Calculated properties

Q: What does DFT-HSE06 give for MgPbZnSe3 (space group P3m1)?
A: The formation energy per atom is -0.84 eV/atom.